At the ωB97X-D3(BJ) level, an intermediate of the gas-phase protolysis Pt(CH3)2CpI + HI → Pt(CH3)CpI2 + CH4 (singlet, whose only reacting bonds are the old Pt-C and the new H-C) shows a r(Pt–C) of the scissile bond of 2.51 Å, a Pt–C Mayer BO (bond cleaved in the reaction) of 0.36, a r(H–I) of the scissile bond of 2.83 Å, a H–I Mayer BO (bond cleaved in the reaction) of 0.12, a Pt–I distance (bond formed in the reaction) of 3.92 Å and a Mayer bond index of the Pt-I bond that the reaction creates of 0.14.